Computed values

| formula | symmetry | system | method | result |
|---|---|---|---|---|
| tetragonal CaRhN | P4/mmm, #123 | - | PET-MAD-S 1.6 (machine-learned potential) | formation energy -0.76 eV/atom |
| cubic NbMo | Pm-3m, #221 | - | DFT-LDA | volume 15.9 Å³/atom |
| trigonal BaMoAsO$_6$ | P312, #149 | - | PET-OMat-S (machine-learned potential) | volume 15.1 Å³/atom |
| tetragonal Sr$_2$Ir$_2$AlSi | P4mm, #99 | (001)-plane biaxial strain: -3% | DFT (PBEsol) | density of states within about 0.2 eV of the Fermi level 0.635 states/eV per atom; energy relative to the unstrained cell 24.59 meV/atom; mean in-plane stress, positive in tension -5.462 GPa |